Calculated properties

[LDA] ZrTaSe4, sheet: electronic DOS in a window of about ±0.4 eV centered on the Fermi energy = 0.424 states/eV per atom
[RPBE] modified-fluorite ruthenia: electronic DOS in a window of about ±0.4 eV centered on the Fermi energy = 0.492 states/eV per atom
[PBE] Zr3Mn8Al (P3m1): electronic DOS in a window of about ±0.4 eV centered on the Fermi energy = 1.238 states/eV per atom, spin polarisation of the electronic states near the Fermi level = 8.63 %, maximum local spin moment = 1.355 μ_B
[r²SCAN] Nb2CN (Pmmn, #59), neutral interstitial carbon, 32-site supercell: electronic DOS in a window of about ±0.4 eV centered on the Fermi energy = 0.367 states/eV per atom
[r²SCAN] Ta2W3Ge5Si5 (Cm, #8), neutral vacancy on the silicon sublattice (next to 1 Ge, 4 Si, 4 Ta and 1 W), 45-site supercell: electronic DOS in a window of about ±0.4 eV centered on the Fermi energy = 0.278 states/eV per atom
[r²SCAN] LaCuSb2 (P4/nmm), neutral La vacancy, 32-atom cell: electronic DOS in a window of about ±0.4 eV centered on the Fermi energy = 0.343 states/eV per atom
[MS2] scandium monotelluride (P63/mmc, #194): electronic DOS in a window of about ±0.4 eV centered on the Fermi energy = 0.587 states/eV per atom
[r²SCAN] SnSi2Ge3 (P3m1, #156), neutral oxygen interstitial defect, 24-site supercell: electronic DOS in a window of about ±0.4 eV centered on the Fermi energy = 0.045 states/eV per atom
[PBEsol] ScInAlAs3 (P3m1, #156): electronic DOS in a window of about ±0.4 eV centered on the Fermi energy = 0.296 states/eV per atom
[PBE] CoNiSi4 (P4/mmm) (remark: doubtful): electronic DOS in a window of about ±0.4 eV centered on the Fermi energy = 0.226 states/eV per atom
[LDA] epsilon-Fe2N-type tungsten hemicarbide, boron dopant on a carbon site (site 2 of 2), substitution level 1/9: electronic DOS in a window of about ±0.4 eV centered on the Fermi energy = 0.537 states/eV per atom
[PBEsol] WMoAl10 (P312), Si substituting for Al (site 4 of 5), 1 in 40: electronic DOS in a window of about ±0.4 eV centered on the Fermi energy = 0.203 states/eV per atom